{"formula": "ZnInGaO4", "sg": "R3m", "case": "K substitutional on In, ordered model, charge -2, no free-carrier scattering, 1e20 defects/cm³", "xc": "r2SCAN + T-matrix and Boltzmann transport", "remark": "this method missed its lab check on dopants that give free carriers; the defect's scattering is probably a little low; the real, disordered material conducts heat much less well", "average phonon-defect scattering rate at 0.5 THz [ns⁻¹]": 0.032, "average phonon-defect scattering rate at 1 THz [ns⁻¹]": 0.44, "average phonon-defect scattering rate at 1.5 THz [ns⁻¹]": 2.0, "average phonon-defect scattering rate at 2 THz [ns⁻¹]": 4.8, "average phonon-defect scattering rate at 3 THz [ns⁻¹]": 51, "average phonon-defect scattering rate at 4 THz [ns⁻¹]": 49}
{"formula": "β-Si3N4", "case": "Zn interstitial defect, neutral, 1e20 defects/cm³", "xc": "r2SCAN + T-matrix and Boltzmann transport", "remark": "this method missed its lab check; this method makes the pure crystal's conductivity far too high; rough, as an atom is too loosely held to be harmonic", "average phonon-defect scattering rate at 2 THz [ns⁻¹]": 1.3, "average phonon-defect scattering rate at 3 THz [ns⁻¹]": 20, "average phonon-defect scattering rate at 4 THz [ns⁻¹]": 32, "average phonon-defect scattering rate at 6 THz [ns⁻¹]": 58, "average phonon-defect scattering rate at 8 THz [ns⁻¹]": 66, "average phonon-defect scattering rate at 12 THz [ns⁻¹]": 130}
{"formula": "ZnTe", "sg": "F-43m", "case": "Ge substitutional on Zn, neutral, 1e20 defects/cm³", "xc": "r2SCAN + T-matrix and Boltzmann transport", "remark": "this method missed its lab check", "average phonon-defect scattering rate at 0.5 THz [ns⁻¹]": 2.0, "average phonon-defect scattering rate at 1 THz [ns⁻¹]": 220, "average phonon-defect scattering rate at 1.5 THz [ns⁻¹]": 64, "average phonon-defect scattering rate at 2 THz [ns⁻¹]": 38}
{"formula": "4H-SiC", "case": "Ni interstitial defect, 4H polytype, charge +1, 1 unpaired electron, no free-carrier scattering, 1e20 defects/cm³", "xc": "HSE06 (partly with r2SCAN force constants) + T-matrix and Boltzmann transport", "remark": "the same calculation in r2SCAN missed its lab check on dopants that give free carriers; the defect's scattering is probably a little low; leaves out scattering by the defect's spin or reorientation; rough, as its electronic state depends on the k-points", "average phonon-defect scattering rate at 2 THz [ns⁻¹]": 0.64, "average phonon-defect scattering rate at 3 THz [ns⁻¹]": 9.7, "average phonon-defect scattering rate at 4 THz [ns⁻¹]": 79, "average phonon-defect scattering rate at 6 THz [ns⁻¹]": 170, "average phonon-defect scattering rate at 8 THz [ns⁻¹]": 110, "average phonon-defect scattering rate at 12 THz [ns⁻¹]": 93}